DFT results

atomic Br adsorbed on Ru(0001), with a full layer of H in fcc hollows, coverage 0.99 per nm² by r2SCAN+rVV10 (remark: a bond of the surface opens) -> net charge of the adsorbed species by Bader partitioning -0.33 e, work function shift upon adsorption -0.15 eV, absolute net spin population of the adsorbate from Hirshfeld analysis 0.00 μB
BCl adsorbed on Mo(321) by rev-vdW-DF2 (remark: some starts fell apart, so it may be short-lived) -> net charge of the adsorbed species by Bader analysis -0.87 e, ΔΦ (after minus before adsorption) at one adsorbate per 1.11 nm² 0.02 eV, harmonic ν_max of the adsorbate 583 1/cm